Ra2InPaO6 (space group Fm-3m) / r2SCAN / ρ: 8.98 g/cm³ / energy above the lowest-energy combination of other phases: -93 meV per atom / atomisation energy per atom: 5.97 eV per atom
rhombohedral AlRhF$_{6}$ (space group No. 148) / r2SCAN / ρ: 4.56 g/cm³ / energy above the lowest-energy combination of other phases: 40 meV per atom / atomisation energy per atom: 4.59 eV per atom
rhombohedral Sr$_{7}$Ag$_{2}$O$_{12}$ (space group No. 155) / r2SCAN / ρ: 5.28 g/cm³ / energy above the lowest-energy combination of other phases: 96 meV per atom / atomisation energy per atom: 4.51 eV per atom
tetragonal TlLaThTiO$_{6}$ (space group No. 129) / r2SCAN / ρ: 7.77 g/cm³ / energy above the lowest-energy combination of other phases: 61 meV per atom / atomisation energy per atom: 6.67 eV per atom
trigonal KBa$_{6}$TiRu$_{4}$O$_{18}$ (space group No. 164) / r²SCAN+rVV10 / ρ: 6.11 g/cm³ / energy above the lowest-energy combination of other phases: 6 meV per atom / atomisation energy per atom: 5.60 eV per atom / electronic density of states at the Fermi level N(E$_{F}$): 0.12 per eV per atom
tetragonal LiTb$_{2}$Ni$_{2}$ (space group No. 127) / r2SCAN / ρ: 7.48 g/cm³ / energy above the lowest-energy combination of other phases: 69 meV per atom / electronic density of states at the Fermi level N(E$_{F}$): 0.60 per eV per atom
monoclinic TiNb$_{6}$Se$_{13}$ (space group No. 11) / r²SCAN+rVV10 / ρ: 6.28 g/cm³ / energy above the lowest-energy combination of other phases: 16 meV per atom / atomisation energy per atom: 5.10 eV per atom / electronic density of states at the Fermi level N(E$_{F}$): 0.23 per eV per atom
RhTaO4 (space group I41md) / r2SCAN / ρ: 8.58 g/cm³ / energy above the lowest-energy combination of other phases: 12 meV per atom / atomisation energy per atom: 6.31 eV per atom
cubic Li$_{4}$Al$_{4}$AsSe$_{6}$Br (space group No. 216) / r²SCAN+rVV10 / ρ: 3.50 g/cm³ / energy above the lowest-energy combination of other phases: 15 meV per atom / atomisation energy per atom: 3.85 eV per atom
monoclinic Ca$_{2}$Hf$_{9}$P$_{12}$ (space group No. 12) / r2SCAN / ρ: 7.44 g/cm³ / energy above the lowest-energy combination of other phases: 61 meV per atom / atomisation energy per atom: 5.80 eV per atom / electronic density of states at the Fermi level N(E$_{F}$): 0.30 per eV per atom
monoclinic LaBi$_{3}$TeO$_{8}$ (space group No. 8) / r2SCAN / ρ: 7.47 g/cm³ / energy above the lowest-energy combination of other phases: 114 meV per atom / atomisation energy per atom: 4.41 eV per atom
monoclinic Lu$_{7}$Pt$_{16}$Cu$_{8}$Be (space group No. 8) / r2SCAN / ρ: 15.88 g/cm³ / energy above the lowest-energy combination of other phases: 53 meV per atom / atomisation energy per atom: 5.72 eV per atom / electronic density of states at the Fermi level N(E$_{F}$): 0.18 per eV per atom
orthorhombic La$_{2}$GaAlN$_{4}$ (space group No. 61) / r2SCAN / ρ: 6.17 g/cm³ / atomisation energy per atom: 5.37 eV per atom
triclinic TcSi$_{24}$O$_{47}$ (space group No. 1) / r2SCAN / ρ: 2.73 g/cm³ / energy above the lowest-energy combination of other phases: 85 meV per atom / atomisation energy per atom: 6.38 eV per atom
UHf22SnO24N16 (space group P1) / r²SCANh / ρ: 9.03 g/cm³
triclinic Pd$_{13}$Si$_{2}$ (space group No. 2) / r2SCAN / ρ: 10.84 g/cm³ / energy above the lowest-energy combination of other phases: 33 meV per atom / atomisation energy per atom: 4.47 eV per atom / electronic density of states at the Fermi level N(E$_{F}$): 0.53 per eV per atom
Bi6ThTcO8(NO3)8 (space group Cm) / r²SCAN+rVV10 / ρ: 5.95 g/cm³ / energy above the lowest-energy combination of other phases: 148 meV per atom / atomisation energy per atom: 4.17 eV per atom
triclinic KNa$_{7}$Pt$_{8}$As$_{8}$S$_{16}$ (space group No. 1) / r²SCAN+rVV10 / ρ: 5.48 g/cm³ / energy above the lowest-energy combination of other phases: 9 meV per atom / atomisation energy per atom: 4.03 eV per atom
Zr4CN (space group I41md) / r2SCAN / ρ: 6.49 g/cm³ / energy above the lowest-energy combination of other phases: 33 meV per atom / atomisation energy per atom: 6.89 eV per atom / electronic density of states at the Fermi level N(E$_{F}$): 0.62 per eV per atom
trigonal Gd$_{2}$IrO$_{6}$ (space group No. 150) / r2SCAN / ρ: 7.99 g/cm³ / energy above the lowest-energy combination of other phases: 30 meV per atom / atomisation energy per atom: 6.00 eV per atom
rhombohedral Hf$_{7}$Ir$_{2}$N$_{6}$ (space group No. 166) / r2SCAN / ρ: 14.89 g/cm³ / energy above the lowest-energy combination of other phases: 149 meV per atom / atomisation energy per atom: 7.40 eV per atom / electronic density of states at the Fermi level N(E$_{F}$): 0.37 per eV per atom
chalcopyrite CuBTe$_{2}$ / r²SCAN+rVV10 / ρ: 6.39 g/cm³ / atomisation energy per atom: 3.73 eV per atom
cubic ScAlW$_{3}$O$_{12}$ (space group No. 198) / PBEsol / ρ: 4.53 g/cm³ / energy above the lowest-energy combination of other phases: 32 meV per atom
RbSc19Zr4O4 (space group P-6m2) / r2SCAN / ρ: 3.84 g/cm³ / energy above the lowest-energy combination of other phases: 55 meV per atom / atomisation energy per atom: 4.85 eV per atom / electronic density of states at the Fermi level N(E$_{F}$): 0.66 per eV per atom